When HfZr2VN4 (Cm) (-0.75% axial strain in the [100] direction) is calculated with r²SCAN, the magnetic moment is 0.00 μB/atom.
When ZnLuAlTe4 (I-4) is calculated with LDA, the electron effective mass is 0.39 m_e.